{"compound": "Pd5IrTi6", "space_group": "Immm", "method": "r2SCAN", "unsigned on-site spin magnetic moment (Ti, w/ SOC) [Bohr magnetons]": 0.56}
{"compound": "U3PtCs2O12", "space_group": "R-3m", "method": "HSE06", "theoretical lowest direct bandgap [eV]": 2.97, "theoretical band gap with SOC [eV]": 2.75, "theoretical direct gap Eg,dir with spin-orbit coupling included [eV]": 2.77}
{"compound": "Ca4Pd3Si", "space_group": "Pmm2", "method": "r2SCAN", "DOS at the Fermi level [per eV per atom]": 0.45}
{"compound": "AmK2F7", "space_group": "C2/c", "method": "r2SCAN", "hole effective mass along [010] [m_0]": 4.1, "hole effective mass at 8° from the normal to the bc plane [m_0]": 48}
{"compound": "PuScLi2Se4", "space_group": "P2/m", "method": "r2SCAN", "electron effective mass along the b axis [m_0]": 7.6, "electron mass 3° off the c-axis [m_0]": 16}
{"compound": "RuMo4Zr9", "space_group": "P63/mmc", "method": "r2SCAN", "partial DOS of Zr 4d states at EF per eV and Zr atom": 0.71, "partial DOS of Mo 4d states at EF per eV and Mo atom": 0.62, "partial DOS of Ru 4d states at EF per eV and Ru atom": 0.38}
{"compound": "Sr2LaIr", "space_group": "Amm2", "method": "r²SCAN+rVV10", "C44 [GPa]": 19.2, "C55 [GPa]": 5.5, "C66 [GPa]": 11.9}
{"compound": "HgBaF6", "space_group": "R-3m", "method": "r2SCAN", "theoretical lowest direct bandgap [eV]": 1.18, "theoretical band gap with SOC [eV]": 1.08}
{"compound": "ordered Cd0.75Zn0.25Te", "space_group": "P-43m", "method": "r²SCAN+rVV10", "Cd 4d orbital occupancy per atom": 10, "band center ε_4d − E_VBM of occupied Cd states [eV]": -8.33, "Zn 3d orbital occupancy per atom": 10, "band center ε_3d − E_VBM of occupied Zn states [eV]": -6.76, "Te 5s orbital occupancy per atom": 1.9, "band center ε_5s − E_VBM of occupied Te states [eV]": -10.87}
{"compound": "Mg2AuAl3", "space_group": "P63/mmc", "method": "r2SCAN", "Al–Al nearest-neighbor distance [Å]": 2.61, "Au–Al nearest-neighbor distance [Å]": 2.65, "Mg–Al nearest-neighbor distance [Å]": 3.08}
{"compound": "potassium cuprate(III)", "space_group": "Cmcm", "method": "r2SCAN", "pressure derivative of the band gap [meV/GPa]": 3.1, "theoretical derivative of the band gap with respect to ln V [eV]": -0.09, "theoretical volume deformation potential of the minimum direct band gap [eV]": -0.10, "bulk modulus (K) [GPa]": 28.3}
{"compound": "SnNi2Dy6", "space_group": "Immm", "method": "r2SCAN", "Im ε_inter at ħω = 3 eV": 12, "Im ε_inter at ħω = 5 eV": 6.0}
{"compound": "Tl3RbBr8", "space_group": "C2/m", "method": "r²SCAN+rVV10", "theoretical Eg [eV]": 2.0}
{"compound": "C22H24CoN4O8", "space_group": "P-1", "method": "r²SCAN+rVV10", "energy offset ΔE to the next same-spin valence band [eV]": 0.01, "separation of the valence-band edges of the two spin channels [eV]": 0.47}
{"compound": "Pd7SnAs2Te2", "space_group": "I4/mmm", "method": "r2SCAN", "plasma frequency ωp [eV]": 4.54, "r.m.s. Fermi speed [×10⁵ m/s]": 6.53, "λ × ρ0 [×10⁻¹⁶ Ω m²]": 18.1, "minimum plasma frequency [eV]": 1.32, "max. plasma freq. [eV]": 5.48, "electrical resistivity times electron mean free path (ρ·λ) for transport along the best axis [×10⁻¹⁶ Ω m²]": 12.6}
{"compound": "Ga2Zn2Mg2Sr", "space_group": "R-3m", "method": "r2SCAN", "Mg quadrupolar coupling magnitude [MHz]": 0.834, "highest nuclear quadrupole resonance frequency of magnesium [MHz]": 0.250, "Vzz at the Zn nucleus [×10²¹ V/m²]": 7.55, "EFG asymmetry parameter η at the Zn site": 0.00, "Zn quadrupolar coupling magnitude [MHz]": 22.3, "highest nuclear quadrupole resonance frequency of zinc [MHz]": 6.68}
{"compound": "In2Ba2Sb2P", "space_group": "P-1", "method": "r²SCAN+rVV10", "average Bader charge of Ba [e]": 1.27, "average Bader charge of In [e]": 0.25, "average Bader charge of Sb [e]": -0.79, "average Bader charge of P [e]": -1.46}
{"compound": "NbLaSi3", "space_group": "P63/mmc", "method": "r2SCAN", "partial DOS of La 5d states at EF per eV and La atom": 0.29, "partial DOS of La 4f states at EF per eV and La atom": 0.15, "partial DOS of Nb 4d states at EF per eV and Nb atom": 1.20, "partial DOS of Si 3p states at EF per eV and Si atom": 0.24}
{"compound": "SrLaCu2Si2", "space_group": "P-3m1", "method": "r2SCAN", "colour parameter L*": 74, "a* (CIELAB colour)": 7, "b* coordinate in CIELAB colour space": 20, "chroma in the CIE L*a*b* colour space": 21}
{"compound": "VTiLaO6", "space_group": "P3", "method": "r2SCAN", "Ti quadrupolar coupling magnitude [MHz]": 14.6, "highest nuclear quadrupole resonance frequency of titanium [MHz]": 3.12, "Vzz at the V nucleus [×10²¹ V/m²]": 1.76, "EFG asymmetry parameter η at the V site": 0.00, "V quadrupolar coupling magnitude [MHz]": 2.21, "highest nuclear quadrupole resonance frequency of vanadium [MHz]": 0.474}
{"compound": "RbAu2F7", "space_group": "C2/c", "method": "r²SCAN+SOC", "valence-band spin splitting Δv [meV]": 0.00, "k-linear spin-splitting coefficient of the valence band [eV Å]": 0.00, "SOC-induced conduction-band spin splitting [meV]": 0.00, "CB spin-splitting coefficient α [eV Å]": 0.00}
{"compound": "Sr3Ir2Zn4", "space_group": "C2/m", "method": "r2SCAN", "formation enthalpy [eV per atom]": -0.3}
{"compound": "RuCoMg2La6", "space_group": "Fm-3m", "method": "r2SCAN", "wavelength of the reflectance dip [nm]": 460, "reflectance R(λ_dip) [%]": 42}
{"compound": "ZnPdSc", "space_group": "Cmcm", "method": "r2SCAN", "bare conduction-electron plasma energy Ep [eV]": 4.92, "lowest of the three principal unscreened plasma energies [eV]": 4.42, "energy of the lowest plasmon mode [eV]": 12.58, "localised surface plasmon Q factor (−ε1/ε2) for 633 nm light": 0.51, "solar-weighted absorptance of an optically thick sample [%]": 39, "visible transmittance T_vis at a film thickness of 10 nm [%]": 41}
{"compound": "Zn2AuAg2", "space_group": "Immm", "method": "r2SCAN", "Vzz at the Ag nucleus [×10²¹ V/m²]": -5.13, "EFG asymmetry parameter η at the Ag site": 0.79, "Vzz at the Zn nucleus [×10²¹ V/m²]": 4.52, "EFG asymmetry parameter η at the Zn site": 0.35, "Zn quadrupolar coupling magnitude [MHz]": 13.3, "highest nuclear quadrupole resonance frequency of zinc [MHz]": 3.91}
{"compound": "Rb2KAs2Cl9", "space_group": "P321", "method": "r²SCAN+rVV10", "pressure derivative of the band gap [meV/GPa]": -169, "theoretical derivative of the band gap with respect to ln V [eV]": 3.06, "theoretical volume deformation potential of the minimum direct band gap [eV]": 3.06, "bulk modulus (K) [GPa]": 18.2}
{"compound": "Ta2Pd9Te", "space_group": "P4/mmm", "method": "r2SCAN", "plasma frequency ωp [eV]": 2.54, "r.m.s. Fermi speed [×10⁵ m/s]": 4.73, "λ × ρ0 [×10⁻¹⁶ Ω m²]": 38.3, "minimum plasma frequency [eV]": 1.87, "max. plasma freq. [eV]": 2.81, "electrical resistivity times electron mean free path (ρ·λ) for transport along the best axis [×10⁻¹⁶ Ω m²]": 30.2}
{"compound": "Mn3Cr2Ge3O12", "space_group": "Ia-3d", "method": "r²SCAN+U", "Curie temperature TC [K]": 16, "magnetic transition temperature (MFA) [K]": 29, "Curie–Weiss temperature [K]": 14, "spin wave (SW) bandwidth WSW [meV]": 11, "quadratic spin-wave dispersion coefficient [meV Å²]": 3.8, "A_exch [pJ/m]": 0.15, "expt.": "Curie temperature = 3.68 K (garnet)"}
{"compound": "NiZn2F6", "space_group": "C2/m", "method": "r²SCAN+U", "C11 [GPa]": 109, "C12 [GPa]": 67.2, "C13 [GPa]": 66.6, "C22 [GPa]": 156, "C23 [GPa]": 56.2, "C33 [GPa]": 119}
{"compound": "Ga13Nb5", "space_group": "Cmmm", "method": "r2SCAN", "mean atoms-in-molecules (AIM) basin volume for Nb [Å^3]": 15.7, "mean atoms-in-molecules (AIM) basin volume for Ga [Å^3]": 15.9}
{"compound": "TiO2", "space_group": "Pnma", "method": "r²SCAN shifted to the HSE06 gap", "static refractive index n(0)": 1.92, "high-frequency dielectric constant ε∞": 3.68, "optical constant n at 589 nm": 1.97, "long-wavelength birefringence": 0.043, "Δn(589 nm)": 0.047, "Abbe number Vd": 23, "expt.": "TiO2 (anatase, I41/amd): refractive index = 2.55 (visible); TiO2 (rutile, P42/mnm): electronic permittivity = 7.3 (square of refractive index), size of the birefringence = 0.287 (at 589 nm)"}
{"compound": "Ca2Pd2In3", "space_group": "C2/m", "method": "r2SCAN", "C46 [GPa]": -0.5}